Calculated properties

Compound; Symmetry; Theory; Remark; Mixing enthalpy with respect to Cm In₃P₂As and Cm Al₃P₂As [meV per atom]
monoclinic In₂AlP₂As; No. 8; PBE+D3(BJ); doubtful: it includes the strain energy of another functional's geometry; 15.10